Simulation summary

Task: estimate the r²SCAN-D4/SMD//B3LYP-D4 result for the aqueous cleavage of the Ge-O bond of Ge(GeH3)3-OGeH3 (a cluster model of germanium's native oxide) by H2O2 (keeping its O-O bond) (adduct-free direct pathway, 1 M etchant, 3 added explicit waters) (remark: this method missed its lab check; rough, as its top isn't a saddle).
Answer: Gibbs free energy barrier at 25 °C (largest rise from the reactants or any preceding minimum) 105.7 kJ mol⁻¹ and log10 of the per-bond transition state theory rate in s⁻¹ at 25 °C in 1 M etchant -5.7

Q: What does LC-ωPBE-D3(BJ)/SMD//B3LYP-D4 give for the aqueous cleavage of the Si-O bond of Si(OSiH3)(OH)2-OH (a cluster model of SiO2) by HF with HCl (3 further explicit waters, etchant at 1 mol/L, its parts already together, a second alternative to the lowest path found, associative path) (remark: this method missed its lab check)?
A: The Gibbs free energy barrier at 25 °C (largest rise from the reactants or any preceding minimum) is 63.1 kJ mol⁻¹.

Task: estimate the LC-ωPBE-D3(BJ)/SMD//B3LYP-D4 result for Si–N bond cleavage by aqueous HF<sub>2</sub>⁻ in the silicon nitride cluster model SiF<sub>3</sub>-NHSiH<sub>3</sub> (4 extra explicit H2O, [etchant] = 1 M, associative pathway) (remark: this method missed its lab check; ωB97M-V's Si-N barriers are far below those from measured etch rates).
Answer: Gibbs free energy barrier at 25 °C (largest rise from the reactants or any preceding minimum) 31.9 kJ mol⁻¹ and log10 of the per-bond transition state theory rate in s⁻¹ at 25 °C in 1 M etchant 7.2

Q: What does LC-ωPBE-D3(BJ)/SMD//B3LYP-D4 give for Si-N bond scission by aqueous H<sub>3</sub>PO<sub>4</sub> in SiF<sub>3</sub>-NHSi(NH<sub>2</sub>)<sub>3</sub> (a model cluster for Si3N4) (3 extra explicit H2O, [etchant] = 1 M, associative pathway) (remark: this method missed its lab check; ωB97M-V's Si-N barriers are far below those from measured etch rates)?
A: The Gibbs free energy barrier at 25 °C (largest rise from the reactants or any preceding minimum) is 36.7 kJ mol⁻¹ and the log10 of the per-bond transition state theory rate in s⁻¹ at 25 °C in 1 M etchant is 6.4.

Q: What does r²SCAN-D4/SMD//B3LYP-D4 give for the aqueous cleavage of the Si-O bond of Si(C(CH3)3)(CH3)2-OSiH3 (a cluster model of a silylated oxide or low-k film) by acid hydrolysis with H3O⁺ (adduct-free direct pathway, 1 M etchant, 3 added explicit waters) (remark: this method missed its lab check; probably too high, as the hydronium must stay beside the bond)?
A: The Gibbs free energy barrier at 25 °C (largest rise from the reactants or any preceding minimum) is 117.7 kJ mol⁻¹ and the log10 of the per-bond transition state theory rate in s⁻¹ at 25 °C in 1 M etchant is -7.8.

Task: estimate the r²SCAN-D4/SMD//B3LYP-D4 result for the aqueous cleavage of the Al-O bond of AlCl2(H2O)-OAl(OH)2(H2O) (a cluster model of Al2O3) by H2O2 (keeping its O-O bond) (3 further explicit waters, etchant at 1 mol/L, an alternative to the lowest path found, a path on which the metal first binds the new group) (remark: this method missed its lab check; the metal has fewer neighbors than in many solids, so may react far more easily than its film; the metal may hold too few waters; ωB97M-V's barriers on metals are below measured ones; forms with a further bridge, which can be much lower, were left out).
Answer: Gibbs free energy barrier at 25 °C (largest rise from the reactants or any preceding minimum) 52.1 kJ mol⁻¹

Task: estimate the r²SCAN-D4/SMD//B3LYP-D4 result for scission of the Zn-O linkage in Zn(OH)(H<sub>2</sub>O)<sub>2</sub>-OGa(OH)<sub>2</sub>(H<sub>2</sub>O), a cluster model for an oxide containing In, Ga, Zn or Sn such as IGZO or ITO, by H2C2O4 in water (3 additional explicit H₂O, etchant at 1 mol L⁻¹, path starting with binding of the new group at the metal center) (remark: this method missed its lab check; the metal has fewer neighbors than in many solids, so may react far more easily than its film; the metal may hold too few waters; ωB97M-V's barriers on metals are below measured ones; forms with a further bridge, which can be much lower, were left out).
Answer: Gibbs free energy barrier at 25 °C (largest rise from the reactants or any preceding minimum) 30.5 kJ mol⁻¹ and log10 of the per-bond transition state theory rate in s⁻¹ at 25 °C in 1 M etchant 7.5

Task: estimate the r²SCAN-D4/SMD//B3LYP-D4 result for the aqueous-phase reaction of H2O with Ge(GeH<sub>3</sub>)(OH)<sub>2</sub>-GeH<sub>3</sub> (Ge cluster model) that breaks the Ge-Ge bond (pure water, 2 explicit water molecules added, direct adduct-free alternative to the lowest pathway identified) (remark: this method missed its lab check; ωB97M-V's barriers for Ge and SiGe are far above those from measured etch rates).
Answer: Gibbs free energy barrier at 25 °C (largest rise from the reactants or any preceding minimum) 137.0 kJ mol⁻¹

Q: What does LC-ωPBE-D3(BJ)/SMD//B3LYP-D4 give for the HF-assisted H<sub>2</sub>O<sub>2</sub> oxidation of the Si-Si bond of the Si model cluster Si(SiH<sub>3</sub>)<sub>3</sub>-SiH<sub>3</sub> in aqueous solution (explicit solvation +3 H2O, 1 M etchant, components pre-bound, alternative to the lowest path located, one-step oxidation) (remark: this method missed its lab check)?
A: The Gibbs free energy barrier at 25 °C (largest rise from the reactants or any preceding minimum) is 140.9 kJ mol⁻¹.

Q: What does r²SCAN-D4/SMD//B3LYP-D4 give for the aqueous cleavage of the Si-N bond of SiF3-NHSiH3 (a cluster model of silicon nitride) by HF2⁻ with NH4⁺ (3 further explicit waters, etchant at 1 mol/L, its parts already together, an alternative to the lowest path found, associative path) (remark: this method missed its lab check; rough, as a constrained structure stands in for a saddle; the vibrations don't confirm a saddle; ωB97M-V's Si-N barriers are far below those from measured etch rates)?
A: The Gibbs free energy barrier at 25 °C (largest rise from the reactants or any preceding minimum) is 33.1 kJ mol⁻¹.

Q: What does DLPNO-CCSD(T)/CBS//B3LYP-D4 plus ωB97M-V/SMD solvation give for the aqueous cleavage of the Si-Si bond of Si(OH)3-SiH2BH3⁻ (a cluster model of boron-doped silicon) by OH⁻ (3 further explicit waters, etchant at 1 mol/L, associative path) (remark: this method missed its lab check; continuum solvation is poor at so high a charge)?
A: The Gibbs free energy barrier at 25 °C (largest rise from the reactants or any preceding minimum) is 83.9 kJ mol⁻¹ and the log10 of the per-bond transition state theory rate in s⁻¹ at 25 °C in 1 M etchant is -1.9.

Task: estimate the ωB97M-V/C-PCM//B3LYP-D4 result for the Si–H bond of the SiGe model cluster SiH(GeH<sub>3</sub>)<sub>2</sub>–H oxidized by aqueous CH3C(O)OOH in the presence of HF (one-step oxidation mechanism, with 3 additional explicit waters, etchant as a preformed complex at 1 M) (remark: this method missed its lab check).
Answer: Gibbs free energy barrier at 25 °C (largest rise from the reactants or any preceding minimum) 145.1 kJ mol⁻¹ and log10 k (Eyring, per bond, k in s⁻¹, 25 °C, 1 M preassociated etchant) -12.6